Simulation summary

SnAl2Te [No. 122] by GAM -> Hill-averaged shear modulus GH 22.52 GPa, Young's modulus (Voigt–Reuss–Hill average) 55.91 GPa, elastic modulus C11 57.18 GPa, elastic modulus C12 26.44 GPa, elastic modulus C13 24.48 GPa
Au2Ca2PSb [No. 156], at 2 gigapascals by GGA-PBEsol (remark: without LO-TO splitting) -> highest-frequency Γ mode without LO–TO splitting 224 cm^-1
PdTaTe3S [No. 156] by rVV10 -> formation energy from the elements -0.2 eV per atom
SnIn [No. 123], uniaxial strain ε = +2% along [100] by r²SCAN (remark: doubtful: the k-mesh, or the interpolation on it, may be too coarse) -> cell volume per atom 27 Å³ per atom
Bi3AlIn2 [No. 8] by HSE -> density of electronic states g(E) within roughly 0.2 eV on either side of the Fermi level 0.363 states/eV per atom
VTl3Se4 [No. 217], (111)-plane biaxial strain: +4.5%, cell clamped out of plane by mBJ -> calculated energy band gap 1.8 eV
Zn2Mo [No. 166] by BEEF-vdW -> cell volume per atom 15 Å³ per atom
MnGa2S4 (manganese gallium sulfide) [No. 82], (001) in-plane biaxial strain of -1.5% by r²SCAN -> net magnetic moment μ 0.7 μB per atom